* α-Al2O3 (0001) (hydroxylated, bridging OH: 15.3 nm⁻²), Si atom (in C3H9Si; bonded to 3 C, and to O of the surface) of the adsorbed product of the step O-H* + SiMe3Cl → O-SiMe3* + HCl, coverage 0.73 × 10¹⁴ cm⁻²: HSE06 ΔSCF on r2SCAN+rVV10 geometries (remark: not checked against measurements; the product may have lower forms) Si 2p3/2 CLS (ref.: Si bonded to 3 C and 1 Cl in gas-phase TMSCl) -2.02 eV
* clean Si(100)-p(2×2) with buckled dimers, Si atom (in CH3Cl2Si; bonded to C and 2 Cl, and to Si of the surface) of reacted SiMeCl3 (split into CH3Cl2Si (on Si) and Cl (on Si)), coverage 0.85 × 10¹⁴ cm⁻²: PBEsol ΔSCF on r2SCAN+rVV10 geometries (remark: not checked against measurements; other products may be lower) core-level Si 2p3/2 binding-energy shift (relative to Si bonded to C and 3 Cl in gaseous SiMeCl3) -2.50 eV
* (101)-oriented α-cristobalite SiO2 with a single-silanol surface concentration of 4.9 × 10¹⁴ cm⁻², Si atom (in C6H18N3Si; bonded to 3 N, and to O of the surface) of the adsorbed product of the step O-H* + SiH(NMe2)3 → O-Si(NMe2)3* + H2, coverage 0.61 × 10¹⁴ cm⁻²: r2SCAN ΔSCF on r2SCAN+rVV10 geometries (remark: not checked against measurements; the product may have lower forms) core-level Si 2p3/2 binding-energy shift (relative to Si bonded to H and 3 N in gaseous SiH(NMe2)3) 0.88 eV, initial-state part of the Si 2p3/2 shift (relative to Si bonded to H and 3 N in gaseous SiH(NMe2)3) 1.40 eV, final-state (screening) part of the Si 2p3/2 shift (relative to Si bonded to H and 3 N in gaseous SiH(NMe2)3) -0.52 eV
* bare (0001)-oriented ruthenium surface, Si atom (in SiH; bonded to H, and to 3 Ru of the surface; one of 2 alike) of reacted Si2H6 (split into H2Si2 (on Ru) and 4 × H (on Ru)), coverage 0.99 × 10¹⁴ cm⁻²: RPBE ΔSCF on r2SCAN+rVV10 geometries (remark: not checked against measurements; other products may be lower) Si 2p3/2 core-level shift relative to Si bonded to 3 H and one Si in gas-phase Si2H6 after adding the work function of the adsorbate-free surface -2.29 eV
* Ir(111)-(2×2) with 0.25 ML of O in fcc sites, Si atom (bonded to 2 H, and to O and Ir of the surface) of intact adsorbed SiH2, coverage 0.98 × 10¹⁴ cm⁻²: PBEsol ΔSCF on r2SCAN+rVV10 geometries (remark: not checked against measurements; at best metastable, as a reacted form is lower; a bond of the surface opens) XPS chemical shift of Si 2p3/2 vs. Si bonded to 2 H in SiH2(g) (adsorbate-free surface work function added) -3.16 eV
* clean a-InGaZnO4 slab, Si atom (bonded to 3 H and N; Si-N 1.78 Å) of intact adsorbed trisilylamine, coverage 0.86 × 10¹⁴ cm⁻²: r2SCAN ΔSCF on r2SCAN+rVV10 geometries (remark: not checked against measurements; one small patch, and a learned potential made the glass; at best metastable, as a reacted form is lower) Si 2p3/2 core-level shift (CLS) referenced to Si coordinated by 3 H and N in gas-phase SiH3(NSi2H6) -0.55 eV, initial-state part of the Si 2p3/2 shift (relative to Si bonded to 3 H and N in gaseous SiH3(NSi2H6)) 0.61 eV, final-state (screening) part of the Si 2p3/2 shift (relative to Si bonded to 3 H and N in gaseous SiH3(NSi2H6)) -1.16 eV
* (0001) surface of β-Si3N4 with NH2 and NH coverages of 6.0 and 6.0 nm⁻², Si atom (in C5H13O2Si; bonded to 2 O and C, and to N of the surface) of the adsorbed product of the step N-H* + Si(nPr)(OMe)3 → N-Si(nPr)(OMe)2* + MeOH, coverage 0.67 × 10¹⁴ cm⁻²: r2SCAN ΔSCF on r2SCAN+rVV10 geometries (remark: not checked against measurements; the product may have lower forms) core-level Si 2p3/2 binding-energy shift (relative to Si bonded to 3 O and C in gaseous Si(nPr)(OMe)3) -1.54 eV, initial-state part of the Si 2p3/2 shift (relative to Si bonded to 3 O and C in gaseous Si(nPr)(OMe)3) -0.46 eV, final-state (screening) part of the Si 2p3/2 shift (relative to Si bonded to 3 O and C in gaseous Si(nPr)(OMe)3) -1.08 eV
* bare RuAl(110) surface, Si atom (in Cl2Si; bonded to 2 Cl, and to 2 Ru of the surface) of reacted Si2Cl6 (split into Cl3Si2 (on Ru) and 3 × Cl (on Al and Ru)), coverage 1.00 × 10¹⁴ cm⁻²: PBEsol ΔSCF on r2SCAN+rVV10 geometries (remark: not checked against measurements; other products may be lower) Si 2p3/2 core-level shift relative to Si bonded to 3 Cl and one Si in gas-phase Si2Cl6 after adding the work function of the adsorbate-free surface -3.53 eV